We ran ωB97X-D3(BJ) on gaseous SeEtF⁻ (doublet, anion of: ethylfluoroselenium) and found that its zero-point vibrational energy is 1.815 eV.
When bis(ethylcyclopentadienyl)ruthenium adsorbed on a full inhibitor layer of bis(dimethylamino)dimethylsilane (bound by SiMe2(NMe2)2 + H* → SiC4H12N* + C2H7N; 1.7 per nm²), less one molecule per cell, on amorphous HfO2 with 6.7×10¹⁴ OH/cm² (in-plane cell area 1.19 nm²) is calculated with transition-state theory on r2SCAN+rVV10 (remark: not checked against measurements; one patch of a glass that a learned potential made; with estimated vibrations), the lg(A/s⁻¹) for desorption of the undissociated molecule, T = 250 °C is 18.2.